We ran DD-PBE0 on HSE06 geometries on the Pt<sub>Ge</sub> defect in α-germanium (at the measured lattice, charge +1, spin 1/2, about C3v symmetry, nucleus: Pt with 4 Ge at 2.41 Å, part of the defect and with the most spin) (remark: transition-metal guests' couplings missed their lab check; sensitive to the k-mesh; rough, as it's sensitive to the k-mesh; the orbital term is left out, and may be large) and found that its axial hyperfine parameter b for platinum-195 (defined by A∥ = a + 2b) is 219 MHz.

We ran HSE06 on the Pt<sub>Ti</sub> defect in rutile (titanium(IV) oxide) (charge -1, spin 1/2, about D2h symmetry, nucleus: Pt with 6 O at 2.02 to 2.08 Å, part of the defect and with the most spin) (remark: transition-metal guests' couplings missed their lab check; the orbital term is left out, and may be large) and found that its axial hyperfine parameter b for platinum-195 (defined by A∥ = a + 2b) is 194 MHz.

When the Pt<sub>Zr</sub> defect in monoclinic zirconium(IV) oxide (charge -1, spin 1/2, about C1 symmetry, nucleus: Pt with 6 O at 1.98 to 2.29 Å, part of the defect and with the most spin) is calculated with r²SCAN on HSE06 geometries (remark: transition-metal guests' couplings missed their lab check; this charge is never the stable one; the orbital term is left out, and may be large; in a test radical the isotropic part was over 25% off the all-electron value), the axial hyperfine parameter b for platinum-195 (defined by A∥ = a + 2b) is 217 MHz.

When Pt on C's site in C (Fd-3m) (charge -2, spin 1, about C3v symmetry, nucleus: Pt with 7 C at 1.89 to 2.52 Å, part of the defect and with the most spin) is calculated with PBEsol on HSE06 geometries (remark: transition-metal guests' couplings missed their lab check; the ground state is unsure; the orbital term is left out, and may be large), the axial hyperfine parameter b for platinum-195 (defined by A∥ = a + 2b) is -204 MHz.

When the Pt<sub>Ga</sub> defect in zinc-blende gallium monoarsenide (F-43m, #216) (charge -2, spin 1/2, about Cs symmetry, nucleus: Pt with 4 As at 2.41 to 2.42 Å, part of the defect and with the most spin) is calculated with HSE06 (remark: transition-metal guests' couplings missed their lab check; the orbital term is left out, and may be large), the axial hyperfine parameter b for platinum-195 (defined by A∥ = a + 2b) is 238 MHz.

When the Pt<sub>Zn</sub> defect in B4 zinc monoxide (charge -1, spin 1/2, about Cs symmetry, nucleus: Pt with 3 O at 2.04 to 2.29 Å and 2 Zn at 2.67 to 2.68 Å, part of the defect and with the most spin) is calculated with r²SCAN on HSE06 geometries (remark: transition-metal guests' couplings missed their lab check; the orbital term is left out, and may be large; in a test radical the isotropic part was over 25% off the all-electron value), the axial hyperfine parameter b for platinum-195 (defined by A∥ = a + 2b) is -149 MHz.

When the Pt<sub>Ga</sub> defect in wurtzite gallium mononitride (P6<sub>3</sub>mc, #186) (charge +2, spin 1/2, about Cs symmetry, nucleus: Pt with 4 N at 1.96 to 1.98 Å, part of the defect and with the most spin) is calculated with HSE06 (remark: transition-metal guests' couplings missed their lab check; the orbital term is left out, and may be large), the axial hyperfine parameter b for platinum-195 (defined by A∥ = a + 2b) is 271 MHz.